Simulation summary

We ran DFT-HSE06 on ZrAuGa [P63/mmc] and found that its N(E) within ~0.2 eV of EF is 0.529 states/eV per atom.
When the cesium strontium chloride Cs2SrCl4 [I4/mmm] is calculated with HLE16, the theoretical VBM–CBM gap is 6.95 eV.
When ScCo intermetallic [Pm-3m] is calculated with DFT (LDA), the largest atomic spin magnetic moment is 0.000 μB.
We ran r²SCAN+SOC on Ni2AuCu intermetallic [P4/mmm] and found that its N(E) within ~0.2 eV of EF is 0.874 states/eV per atom, its largest atomic spin magnetic moment is 0.564 μB and its maximum absolute site-resolved orbital moment m_orb is 0.036 μB.
We ran DFT-HSE06 on the nickel titanium germanide Ni4TiGe3 [Im-3m] and found that its mean atomic volume is 12.4 A^3/atom.
We ran PET-OMAD-S (machine-learned potential) on Ti2VCN2 [Imm2] and found that its compression modulus is 273 GPa.
We ran rSCAN on VCu intermetallic [Pm-3m] and found that its mean atomic volume is 12.6 A^3/atom.
We ran BEEF-vdW on WPd3 [P63/mmc] and found that its N(E) within ~0.2 eV of EF is 0.874 states/eV per atom.
We ran DFT-r2SCAN on chalcopyrite AgGaTe2 (ε_[110] = -0.75%, uniaxial) and found that its E(ε) − E(0) is 0.273 meV per atom and its uniaxial stress (+ tensile, − compressive) is -0.377 GPa.
We ran DFT-PBEsol on TiCrN [P4/nmm] and found that its ΔHf is -1.26 eV per atom.
We ran DFT-HSE06 on the potassium lithium iridium chloride K2LiIrCl6 [I4/m] (keeping the Rb2LiIrCl6 lattice) and found that its lowest zone-center optical phonon frequency (negative if imaginary) is -26.62 cm-1.
When Si7C [Pmm2] (ε_[010] = +1.2%, uniaxial) is calculated with DFT-PBEsol, the lowest zone-center optical phonon frequency (negative if imaginary) is 124.7 cm-1.